Calculated properties

Within PBEsol, P at the C position (P_{C}) (site 2 of 2) in AgC2O2 (space group No. 14) (dopant: P, 6.25%) is found to have a theoretical largest gap near EF of 0.730 eV and a theoretical HOMO-LUMO energy gap ΔEHL of 0.357 eV.

Within r2SCAN, a neutral Se vacancy in MnNiSe2 (space group P-3m1) (36-atom cell) is found to have an average nearest-neighbor outward relaxation at the defect site of -0.012 angstrom and a maximum change in position of a host atom of 0.211 angstrom.